formula & space group & case & theory & result \\
\hline
tetragonal YPO$_4$ & - & +2.25% shear strain between [100] and [001] & r2SCAN & mean nearest-neighbour (NN) spacing 1.666 Å; d$_{min}$(P–first shell) 1.540 Å; distance from P to its farthest first-shell neighbor 1.543 Å \\
VWC & P3m1 & on the lattice of TaWC & PBE & mean nearest-neighbour (NN) spacing 2.120 Å; mean distance d$_{avg}$ of the 3 nearest atoms from the V site 2.101 Å \\
CoCu$_2$ & I4/mmm, tetragonal & +1.2% shear strain between [001] and [100] & PBEsol & mean nearest-neighbour (NN) spacing 2.452 Å; d$_{min}$(Co–first shell) 2.452 Å; distance from Co to its farthest first-shell neighbor 2.525 Å \\
AgAlO$_2$ & P4/mmm, tetragonal & on the lattice of AuAlO2 & PBE+D3(BJ) & mean nearest-neighbour (NN) spacing 2.015 Å; mean distance d$_{avg}$ of the 8 nearest atoms from the Ag site 2.643 Å \\
NaNbSe2 & P63/mmc & +2.4% biaxial strain in the (0001) plane, other dimensions held & PBEsol & mean nearest-neighbour (NN) spacing 2.714 Å; d$_{min}$(Nb–first shell) 2.632 Å; distance from Nb to its farthest first-shell neighbor 2.632 Å \\
WMoS$_4$ & - & 2D sheet, +2% biaxial strain in its plane & PBE & mean nearest-neighbour (NN) spacing 2.427 Å; thickness between the outermost atoms 3.094 Å; d$_{min}$(Mo–first shell) 2.430 Å; distance from Mo to its farthest first-shell neighbor 2.439 Å \\
Ba$_2$MnHgS$_4$ & P4/mmm, tetragonal & +4.5% shear strain between [100] and [001] & PBE & mean nearest-neighbour (NN) spacing 2.582 Å; d$_{min}$(Hg–first shell) 2.403 Å; distance from Hg to its farthest first-shell neighbor 2.403 Å \\
GaBNP & P3m1 & on the lattice of AlBNP & PBE & mean nearest-neighbour (NN) spacing 1.770 Å; mean distance d$_{avg}$ of the 3 nearest atoms from the Ga site 1.963 Å \\
Ru$_2$Ga & P6$_3$/mmc, hexagonal & on the lattice of Ni2Ga & PBEsol & mean nearest-neighbour (NN) spacing 2.366 Å; mean first-shell distance at the Ru site 2.562 Å \\
In$_2$GaAlSb$_4$ & Pmm2, orthorhombic & +2% uniaxial strain along [010], other dimensions held & LDA & mean nearest-neighbour (NN) spacing 2.701 Å; d$_{min}$(Sb–first shell) 2.664 Å; distance from Sb to its farthest first-shell neighbor 2.801 Å \\
Li$_2$TaAsO$_6$ & R3, rhombohedral & on the lattice of Li2TaNbO6 & PBEsol & mean nearest-neighbour (NN) spacing 1.938 Å; mean distance d$_{avg}$ of the 6 nearest atoms from the As site 1.886 Å \\
α-cristobalite SiO2 & P41212 & +3% biaxial strain in the (110) plane, other dimensions held & LDA & mean nearest-neighbour (NN) spacing 1.609 Å; d$_{min}$(O–first shell) 1.609 Å; distance from O to its farthest first-shell neighbor 1.609 Å \\